DFT results

| crystal | space group | case | theory | remark | result | expt. |
|---|---|---|---|---|---|---|
| α-SnSe | Pnma | - | rev-vdW-DF2 | without LO-TO splitting | highest Γ-point phonon frequency 179 1/cm | - |
| tetragonal MnFeCo$_{2}$ | #99 | uniaxial strain ∥ [100]: -0.5% | WC | doubtful | net magnetization 0.75 μ_B/atom | - |
| hexagonal ordered Mg$_{0.5}$Zn$_{0.5}$O | #187 | uniaxial strain ∥ [0001]: -0.8% | DFT (r2SCAN) | - | E(ε) − E(0) 0.462 meV atom⁻¹; axial stress under uniaxial loading (tensile positive) -1.467 GPa | - |
| low cristobalite (SiO$_{2}$) | - | uniaxial strain ∥ [001]: -2% | HSE06@PBE | - | computed bandgap 7.44 eV | unstrained SiO2 (quartz, P3121): band gap 9.0 eV (approximate) |
| Mg2HgZnS4 | P4mm | - | DFT-PBEsol | - | a-axis length 3.676 angstrom; unit cell dimension c 10.66 angstrom; density ρ 5.102 g/cm3; nearest-neighbor distance averaged over all atoms 2.545 angstrom | - |
| orthorhombic BaHgGeSe$_{4}$ | #40 | - | LAK | - | hole conductivity effective mass (directional harmonic mean) 0.802 mₑ | - |
| monoclinic CrMnO$_{4}$ | #11 | uniaxial strain ∥ [001]: +1.6% | DFT-PBEsol | - | max. atomic spin moment m$_{s}$ 2.790 Bohr magnetons; E(ε) − E(0) 0.877 meV atom⁻¹; axial stress under uniaxial loading (tensile positive) 1.980 GPa | - |
| rocksalt RbCl | - | P = 1 GPa | GW (G0W0 from PBE) | - | computed bandgap 7.97 eV | RbCl (rocksalt, Fm-3m) at ambient pressure: band gap 8.2 eV (80 K, direct, Γ15(3/2)-Γ1 interband threshold, optical absorption) |